the gas-phase reaction AlCl2(OEt) → AlCl(OEt) + Cl by a collision-limit estimate on r2SCAN-D4//PBE0-D3(BJ) (remark: not checked against measurements) -> log10 of the upper-bound first-order rate constant (s⁻¹) in the high-pressure limit at 200 °C -36.1, log10 of the upper-bound first-order rate constant (s⁻¹) in the high-pressure limit at 300 °C -26.8, log10 of the upper-bound first-order rate constant (s⁻¹) in the high-pressure limit at 400 °C -20.3
the gas-phase reaction SnCl3(OH) → SnCl2(OH) + Cl by a collision-limit estimate on r2SCAN-D4//PBE0-D3(BJ) (remark: not checked against measurements) -> log10 of the upper-bound first-order rate constant (s⁻¹) in the high-pressure limit at 200 °C -21.0, log10 of the upper-bound first-order rate constant (s⁻¹) in the high-pressure limit at 300 °C -14.3, log10 of the upper-bound first-order rate constant (s⁻¹) in the high-pressure limit at 400 °C -9.7
gas-phase reaction Si(NHiPr)(NMe2)3 → Si(NMe2)3 + NHiPr by a collision-limit estimate on CCSD(T)//PBE0-D3(BJ) (remark: not checked against measurements) -> log10 of the upper-bound first-order rate constant (s⁻¹) in the high-pressure limit at 200 °C -27.6, log10 of the upper-bound first-order rate constant (s⁻¹) in the high-pressure limit at 300 °C -19.0, log10 of the upper-bound first-order rate constant (s⁻¹) in the high-pressure limit at 400 °C -13.0
gas-phase reaction Ta(vinyl)F4 → TaF4 + vinyl by a collision-limit estimate on ωB97M(2)//PBE0-D3(BJ) (remark: not checked against measurements) -> log10 of the upper-bound first-order rate constant (s⁻¹) in the high-pressure limit at 200 °C -17.5, log10 of the upper-bound first-order rate constant (s⁻¹) in the high-pressure limit at 300 °C -11.1, log10 of the upper-bound first-order rate constant (s⁻¹) in the high-pressure limit at 400 °C -6.7
gas-phase reaction SnMe3(SiH3) → SnMe2(SiH3) + Me by a collision-limit estimate on ωB97M-V//PBE0-D3(BJ) (remark: not checked against measurements) -> log10 of the upper-bound first-order rate constant (s⁻¹) in the high-pressure limit at 200 °C -12.8, log10 of the upper-bound first-order rate constant (s⁻¹) in the high-pressure limit at 300 °C -7.3, log10 of the upper-bound first-order rate constant (s⁻¹) in the high-pressure limit at 400 °C -3.5
gas-phase reaction B(NMe2)(OiPr)2 → B(NMe2)(OiPr) + OiPr by a collision-limit estimate on PBE0-D3(BJ) (remark: not checked against measurements) -> log10 of the upper-bound first-order rate constant (s⁻¹) in the high-pressure limit at 200 °C -35.3, log10 of the upper-bound first-order rate constant (s⁻¹) in the high-pressure limit at 300 °C -25.4, log10 of the upper-bound first-order rate constant (s⁻¹) in the high-pressure limit at 400 °C -18.4
gas-phase reaction Fe(dmbd)(CO)3 → Fe(CO)3 + dmbd, dmbd: 2,3-dimethylbutadiene by a collision-limit estimate on CCSD(T)//PBE0-D3(BJ) (remark: not checked against measurements; a large T1 diagnostic) -> log10 of the upper-bound first-order rate constant (s⁻¹) in the high-pressure limit at 200 °C -14.7, log10 of the upper-bound first-order rate constant (s⁻¹) in the high-pressure limit at 300 °C -8.5, log10 of the upper-bound first-order rate constant (s⁻¹) in the high-pressure limit at 400 °C -4.1
gas-phase reaction ReO3(NH2) → ReO3 + NH2 by a collision-limit estimate on r2SCAN-D4//PBE0-D3(BJ) (remark: not checked against measurements) -> log10 of the upper-bound first-order rate constant (s⁻¹) in the high-pressure limit at 200 °C -24.6, log10 of the upper-bound first-order rate constant (s⁻¹) in the high-pressure limit at 300 °C -17.2, log10 of the upper-bound first-order rate constant (s⁻¹) in the high-pressure limit at 400 °C -12.0
gas-phase reaction Sc(tBu)Cl2 → ScCl2 + tBu by a collision-limit estimate on PBE0-D3(BJ) (remark: not checked against measurements) -> log10 of the upper-bound first-order rate constant (s⁻¹) in the high-pressure limit at 200 °C -7.3, log10 of the upper-bound first-order rate constant (s⁻¹) in the high-pressure limit at 300 °C -2.7, log10 of the upper-bound first-order rate constant (s⁻¹) in the high-pressure limit at 400 °C 0.6
gas-phase reaction Ti(NHtBu)4 → Ti(NHtBu)3 + NHtBu by a collision-limit estimate on r2SCAN-D4//PBE0-D3(BJ) (remark: not checked against measurements) -> log10 of the upper-bound first-order rate constant (s⁻¹) in the high-pressure limit at 200 °C -15.8, log10 of the upper-bound first-order rate constant (s⁻¹) in the high-pressure limit at 300 °C -9.4, log10 of the upper-bound first-order rate constant (s⁻¹) in the high-pressure limit at 400 °C -4.9
the gas-phase reaction Cu(dmamp) → Cu + dmamp, dmamp: 1-dimethylamino-2-methyl-2-propoxo by a collision-limit estimate on ωB97M-V//PBE0-D3(BJ) (remark: not checked against measurements) -> log10 of the upper-bound first-order rate constant (s⁻¹) in the high-pressure limit at 200 °C -16.1, log10 of the upper-bound first-order rate constant (s⁻¹) in the high-pressure limit at 300 °C -10.3, log10 of the upper-bound first-order rate constant (s⁻¹) in the high-pressure limit at 400 °C -6.2
the gas-phase reaction MoCl5(hmds) → MoCl5 + hmds, hmds: bis(trimethylsilyl)amido by a collision-limit estimate on CCSD(T)//PBE0-D3(BJ) (remark: not checked against measurements) -> log10 of the upper-bound first-order rate constant (s⁻¹) in the high-pressure limit at 200 °C 2.9, log10 of the upper-bound first-order rate constant (s⁻¹) in the high-pressure limit at 300 °C 6.2, log10 of the upper-bound first-order rate constant (s⁻¹) in the high-pressure limit at 400 °C 8.4
gas-phase reaction VO(OH)3 → VO(OH)2 + OH by a collision-limit estimate on ωB97M(2)//PBE0-D3(BJ) (remark: not checked against measurements) -> log10 of the upper-bound first-order rate constant (s⁻¹) in the high-pressure limit at 200 °C -26.7, log10 of the upper-bound first-order rate constant (s⁻¹) in the high-pressure limit at 300 °C -18.8, log10 of the upper-bound first-order rate constant (s⁻¹) in the high-pressure limit at 400 °C -13.3
the gas-phase reaction BCl3 → BCl2 + Cl by a collision-limit estimate on r2SCAN-D4//PBE0-D3(BJ) (remark: not checked against measurements) -> log10 of the upper-bound first-order rate constant (s⁻¹) in the high-pressure limit at 200 °C -35.6, log10 of the upper-bound first-order rate constant (s⁻¹) in the high-pressure limit at 300 °C -26.4, log10 of the upper-bound first-order rate constant (s⁻¹) in the high-pressure limit at 400 °C -19.9
gas-phase reaction MgCl(OSiMe3) → MgCl + OSiMe3 by a collision-limit estimate on PBE0-D3(BJ) (remark: not checked against measurements) -> log10 of the upper-bound first-order rate constant (s⁻¹) in the high-pressure limit at 200 °C -31.2, log10 of the upper-bound first-order rate constant (s⁻¹) in the high-pressure limit at 300 °C -22.5, log10 of the upper-bound first-order rate constant (s⁻¹) in the high-pressure limit at 400 °C -16.4
gas-phase reaction SnH3(NHMe) → SnH3 + NHMe by a collision-limit estimate on PBE0-D3(BJ) (remark: not checked against measurements) -> log10 of the upper-bound first-order rate constant (s⁻¹) in the high-pressure limit at 200 °C -10.9, log10 of the upper-bound first-order rate constant (s⁻¹) in the high-pressure limit at 300 °C -5.9, log10 of the upper-bound first-order rate constant (s⁻¹) in the high-pressure limit at 400 °C -2.4